{"formula": "Ir(111) with fcc-site O at one-quarter-monolayer coverage in a (2×2) arrangement", "case": "band of the C-C stretch of CH bonded to two C and Ru (mixed with the bend of CH bonded to two C and Ru; C-C stretch of CH2 bonded to two C; the 3rd highest in wavenumber of 4 such; one mode per cell) at the reacting site after the step Ru(EtCp)2 → C14H17Ru* + H* (Ru(EtCp)2 dissociates at a C-H bond of an ethyl's CH3), simulation cell of 1.0 nm²", "xc": "DFT (PBEsol)", "remark": "such values missed their lab check in r2SCAN+rVV10; the product may have lower forms", "harmonic frequency ω [cm⁻¹]": 1202}
{"formula": "4H-silicon carbide", "sg": "P63mc", "case": "Ga–Si complex (GaSi–SiC), 4H polytype, charge 0, spin 1/2, on the hexagonal site of Si and the quasi-cubic site of C, about Cs symmetry, nucleus: C with 3 Si at 1.86 to 1.87 Å and 1 Ga at 1.96 Å, 3.21 Å from the atom with the most spin, mean of 2 alike", "xc": "r2SCAN on HSE06 geometries", "remark": "in a test radical the isotropic part was over 25% off the all-electron value", "isotropic HFCC for ¹³C [MHz]": 16.4, "anisotropic ¹³C HFC A_aniso (A∥ = A_iso + 2A_aniso) [MHz]": 8.04}
{"formula": "amorphous Ga2O3", "case": "O atom (bonded to 3 Ga at 1.89 to 1.97 Å), sample 7, generated by quenching, no defect introduced", "xc": "DFT (r2SCAN)", "remark": "such values missed their lab check; a learned potential made the glass", "C_Q (e²qQ/h) of ¹⁷O [MHz]": -5.92, "EFG tensor asymmetry": 0.78}
{"formula": "molybdenum disilicide (MoSi2)", "sg": "I4/mmm", "case": "cleavage fracture on a (001) plane decorated with Sb_Si substitutional defects, C11b structure with 2.44 Sb atoms per nm² (equivalently 1 per 4 2D primitive cells), neutral cell, separation between planes 1.33 Å apart, both cleavage faces terminated by Si", "xc": "RPBE on rescaled r2SCAN geometries", "remark": "not checked against measurements", "change in relaxed ideal work of fracture per Sb atom (energy at the new surface minus that in the bulk, negative if embrittling) [eV]": -2.91, "change in relaxed work of separation ΔW_sep/W_sep,0 relative to the pure crystal [%]": -25.7, "ideal work of separation to form two relaxed surfaces [J/m²]": 3.23}
{"formula": "bare hexagonal La2O3(0001)", "case": "band of the symmetric C-H stretch of CH3 bonded to Si (3 modes per cell) at the reacting site after the step SiMe3(NMe2) → SiMe3* + NMe2*, simulation cell of 1.2 nm²", "xc": "DFT (PBEsol)", "remark": "the product may have lower forms", "⟨d⟩ of the stretching bonds [Å]": 1.107}
{"formula": "bond-breaking step CH3OH* → CH2OH* + hydrogen adatom on molybdenum (110) with a preadsorbed C6H6 density of 1.7 nm⁻²", "case": "A = 1.75 nm²", "xc": "rev-vdW-DF2", "remark": "this method missed its lab check on clean surfaces' barriers; any barrier to entering the layer is left out", "E_TS relative to the gas-phase reactant [eV]": -0.09}
{"formula": "Nb_1 on clean NiAl(110)", "xc": "rev-vdW-DF2", "remark": "the same calculation in r2SCAN+rVV10 missed its lab check on metal adatoms", "adatom binding energy relative to the free atom (negative = bound) [eV]": -4.816}
{"formula": "alpha-alumina", "case": "F–vacancy complex (FO–VO), net magnetization 1 μB (q = 0), 0 μB (q = -1)", "xc": "hybrid DFT (HSE06)", "mass-weighted displacement ΔQ between charge states 0 and -1 [amu^½ Å]": 1.51, "maximum atomic displacement between charge states 0 and -1 [Å]": 0.16}
{"formula": "platinum dialuminide (PtAl2)", "sg": "Fm-3m", "case": "vacancy-assisted Sb migration, Al-site substitutional–vacancy pair, vacancy also on the Al site", "xc": "DFT (r2SCAN)", "antimony Bader net charge in the minimum-energy state [e]": 0.31, "Sb magnetic moment in the lowest-energy configuration [Bohr magnetons]": 0, "ground-state relaxation volume [Å3]": 3.2, "shortest Sb-Pt distance in the lowest-energy state [Å]": 2.63, "shortest Sb-Al distance in the lowest-energy state [Å]": 3.00}
{"formula": "the aqueous half-reaction [VOF(OH)(H2O)3] + e⁻ ⇌ [VF(OH)3(H2O)]⁻ + H2O", "xc": "r2SCAN-D4/SMD//B3LYP-D4 with no outer waters and a literature proton hydration energy", "remark": "the same calculation in ωB97M-V/SMD missed its lab check; the method's mean absolute error on like measurements is 0.26 V", "standard reduction potential vs. SHE [V]": -0.49}
{"formula": "amorphous SiO2 with 4.1 OH per nm²", "case": "F atom (in F2Si; bonded to Si; one of 2 alike) of the adsorbed product of the step O-H* + O-SiF3* → (O)2SiF2* + HF (earlier: SiF4 binds at O-H and loses F as HF), coverage 0.69 per nm²", "xc": "r2SCAN ΔSCF on r2SCAN+rVV10 geometries", "remark": "not checked against measurements; one small patch, and a learned potential made the glass; the surface is metastable, as it has a lower form; the product may have lower forms", "F 1s binding energy shift relative to F bonded to Si in gas-phase SiF4 [eV]": -1.27, "initial-state contribution to the F 1s core-level shift relative to F bonded to Si in gas-phase SiF4 [eV]": -0.33, "final-state effect on the F 1s core-electron binding energy shift from F bonded to Si in gaseous SiF4 [eV]": -0.94}
{"formula": "adsorbate-free Si0.5Ge0.5(100) with p(2×2) dimer buckling", "case": "one impact of a neutral 15 eV Ar atom, normal incidence, aimed at a point 0.1 Å from the middle of the widest gap between the top atoms, trajectory passing 0.51 Å from a Ge atom 2.9 Å below the top and 1.52 Å from a Ge atom 4.3 Å below the top, slab at 0 K, depth measured down from the host's highest atom, negative above it", "xc": "r2SCAN molecular dynamics", "remark": "one trajectory, not a mean", "E_kin of the slab at 1.3 fs [eV]": 0.00, "E_kin of the slab at 8.9 fs [eV]": 0.00, "E_kin of the slab at 16.6 fs [eV]": 0.00, "E_kin of the slab at 24.4 fs [eV]": 0.01, "E_kin of the slab at 32.7 fs [eV]": 0.11, "E_kin of the slab at 45.8 fs [eV]": 1.71}